Calculated properties

r2SCAN+rVV10 predicts that GeNb<sub>5</sub>Sb<sub>2</sub> [#140] has a formation energy per atom of -0.41 eV/atom. r²SCAN predicts that MgPdSn [#166] has a formation energy per atom of -0.54 eV/atom.